* Ba3Si2As4 (C2/c): r2SCAN+rVV10 effective hole mass along a direction tilted 2° from the normal to the a–b plane 0.40 mₑ, mh* (∥ b) 0.99 mₑ, mh* (2° from a) 5.6 mₑ
* InLiNa2Sb2 (Ibam): r2SCAN+rVV10 mh* (∥ c) 0.31 mₑ, a-axis hole mass mh,a 0.38 mₑ, mh* (∥ b) 1.2 mₑ
* C11H8Br2 (P-1): r2SCAN+rVV10 hole eff. mass (5° from [1−10]) 1.7 mₑ, hole eff. mass (2° from [11−1]) 2.4 mₑ, hole eff. mass (13° from [111]) 3.0 mₑ
* C22H24N4NiO8 (P-1): r2SCAN+rVV10 hole eff. mass (5° from [1−1−1]) 0.82 mₑ, hole eff. mass (6° from [11−1]) 4.7 mₑ, hole eff. mass (23° from [101]) 25 mₑ
* CdCs4Ge2O7 (P-1): DFT (r2SCAN) hole eff. mass (8° from [011]) 3.5 mₑ, mh at 8° to the (100) plane normal 20 mₑ
* Mg3Te4O11 (P-1): DFT (r2SCAN) hole effective mass at 3° from the c axis 3.2 mₑ, mh at 6° to the (100) plane normal 6.9 mₑ, effective mass of holes at 18° to the ac-plane normal 18 mₑ
* InF (indium(I) fluoride) (Pbcm): r2SCAN+rVV10 mh* (∥ c) 0.16 mₑ, mh* (∥ b) 0.78 mₑ, a-axis hole mass mh,a 1.3 mₑ
* WGd2O6 (P212121): DFT (r2SCAN) a-axis hole mass mh,a 10 mₑ, mh* (∥ c) 19 mₑ, mh* (∥ b) 24 mₑ
* C16H12N2O5Zn (P21): r2SCAN+rVV10 mh* (∥ b) 7.5 mₑ, hole effective mass at 6° from the c axis 8.1 mₑ, mh at 6° to the (100) plane normal 31 mₑ
* K3TlS2O8 (P-3m1): DFT (r2SCAN) mh* (ab plane) 2.7 mₑ, mh* (∥ c) 4.2 mₑ
* Nd2LiHO3 (Immm): DFT (r2SCAN) a-axis hole mass mh,a 0.62 mₑ, mh* (∥ b) 0.64 mₑ
* Ti3MgO6 (R-3): r2SCAN+U mh* (ab plane) 17 mₑ, mh* (∥ c) 8.5 mₑ